First-principles data

formula & space group & system & method & mean outward shift of the defect site's first shell of neighbours [Å] & largest shift of a host atom [Å] \\
\hline
orthorhombic CoIrO$_{8}$Rh$_{2}$ & Cmmm & neutral rhodium vacancy (VRh), 24-atom cell & PBEsol & 0.067 & 0.106 \\
orthorhombic V$_{15}$W & Cmmm & neutral vanadium vacancy (Vac$_{\mathrm{V}}$) (site 1 of 7), 32-atom cell & r2SCAN & -0.108 & 0.139 \\
hexagonal AgGaSc & P$\bar{6}$m2 & neutral silver on the gallium site (AgGa), 36-atom cell & r2SCAN & 0.078 & 0.206 \\
tetragonal Ir$_{2}$Sc$_{3}$Sn & P4/mmm & neutral iridium vacancy (VIr), 24-atom cell & r2SCAN & -0.004 & 0.092 \\